hexagonal BaHSBr (space group P63mc, No. 186)
functional: PET-OMAD-S (machine-learned potential)
ΔE_f: -1.48 eV per atom

orthorhombic Al3BPAsSb2 (space group Amm2, No. 38)
functional: r2SCAN+D3(BJ)
ΔE_f: -0.07 eV per atom

monoclinic Pb6S5 (space group C2/m, No. 12)
functional: PET-OMat-S (machine-learned potential)
ΔE_f: -0.41 eV per atom

tetragonal CuAuAsO4 (space group I-4, No. 82)
functional: DFT-PBEsol
ΔE_f: -0.62 eV per atom

tetragonal MoTi2B2 (space group P4/mbm, No. 127)
functional: BEEF-vdW
ΔE_f: -0.67 eV per atom

La4BiSbO4 (space group Cmmm)
functional: DFT-PBEsol
ΔE_f: -2.73 eV per atom

LaIn2Ge2 (space group P-3m1)
functional: optB88-vdW
ΔE_f: -0.38 eV per atom

rhombohedral Mg3Be2Se5 (space group R3m, No. 160)
functional: MACE-MPA-0 (machine-learned potential)
ΔE_f: -0.99 eV per atom

tetragonal ZrMg3 (space group P4/mmm, No. 123)
functional: r2SCAN-L
ΔE_f: -0.01 eV per atom

cubic Ti2BaKO6 (space group Fm-3m, No. 225)
functional: GAM
remark: doubtful
ΔE_f: -2.29 eV per atom

LuPd2Sn (space group Fm-3m)
functional: OFR2
ΔE_f: -0.86 eV per atom

rhombohedral Al2Ir3Zr2 (space group R-3m, No. 166)
functional: r2SCAN+rVV10+SOC
remark: doubtful: it includes the strain energy of another functional's geometry
ΔE_f: -0.86 eV per atom

BaAgPSe3 (space group P21/m)
functional: DFT-HSE06
remark: doubtful: it includes the strain energy of another functional's geometry
ΔE_f: -0.71 eV per atom

tetragonal Mg4RbPAs2 (space group P4/mmm, No. 123)
functional: DFT-r2SCAN
ΔE_f: -0.81 eV per atom

monoclinic CdTa2Cl6 (space group C2/m, No. 12)
functional: SOGGA
remark: doubtful: it includes the strain energy of another functional's geometry
ΔE_f: -1.01 eV per atom

orthorhombic CuC2P3 (space group Cmcm, No. 63)
functional: DFT (LDA)
ΔE_f: 0.84 eV per atom

orthorhombic Al4NP3 (space group Amm2, No. 38)
functional: WC
remark: doubtful: it includes the strain energy of another functional's geometry
ΔE_f: -0.61 eV per atom

K2TaBiO6 (space group Fm-3m)
functional: DFT-HSE06
remark: doubtful: it includes the strain energy of another functional's geometry
ΔE_f: -1.91 eV per atom

monoclinic Ti4CO (space group P2/m, No. 10)
functional: DFT-HSE06
ΔE_f: -1.35 eV per atom

triclinic HfMg4Ge3O12 (space group P-1, No. 2)
functional: DFT-r2SCAN
ΔE_f: -2.52 eV per atom

hexagonal In3PtIr2Mg3 (space group P-62m, No. 189)
functional: SevenNet-l3i5 (machine-learned potential)
ΔE_f: -0.41 eV per atom

Si3Ge2Sn (space group P3m1)
functional: PET-OMat-S (machine-learned potential)
ΔE_f: 0.10 eV per atom

A15 W3Si (space group Pm-3n, No. 223)
functional: MACE-MPA-0 (machine-learned potential)
ΔE_f: -0.09 eV per atom

ScRh2Si2 (space group I4/mmm)
functional: DFT-PBEsol
ΔE_f: -1.08 eV per atom

Sn3Ge2Si3 (space group P3m1)
functional: SCAN+rVV10
ΔE_f: 0.19 eV per atom

cubic W2TiTa (space group Fm-3m, No. 225)
functional: DFT-r2SCAN
ΔE_f: 0.01 eV per atom

half-Heusler CuMgSb
functional: DFT-HSE06
ΔE_f: -0.37 eV per atom

BaAl2Te4 (space group I422)
functional: DFT-PBEsol
ΔE_f: -0.86 eV per atom

orthorhombic Hf3CO2 (space group Immm, No. 71)
functional: RPA@r2SCAN
ΔE_f: -1.95 eV per atom

CuZnHgBTe4 (space group I-4)
functional: DFT (LDA)
ΔE_f: 0.03 eV per atom

SrSnSO6 (space group P312)
functional: DFT-HSE06
remark: doubtful: it includes the strain energy of another functional's geometry
ΔE_f: -1.62 eV per atom

cubic AlCu5 (space group F-43m, No. 216)
functional: DFT-PBEsol
ΔE_f: 0.01 eV per atom